Calculated properties

| Formula | Space group | System | Theory | Remark | Result |
|---|---|---|---|---|---|
| TaMo$_4$ | I4/mmm | neutral point defect O$_{\mathrm{i}}$, Ta-rich limit, 25-atom supercell | GGA-PBEsol | doubtful: the cell isn't fully relaxed | formation energy -0.65 eV |
| AuAg$_4$CuSn$_4$ | Pm | point defect Pb$_{\mathrm{Sn}}$ (next to 4 Ag, 1 Au, 2 Cu and 3 Sn), x_Pb = 12.5% | GGA-PBEsol | - | lattice constant a 5.904 Å; lattice constant b 4.620 Å; lattice constant c 7.698 Å; mean distance from the doped site to its 10 nearest neighbours 2.992 Å; change in volume per atom 0.972 % |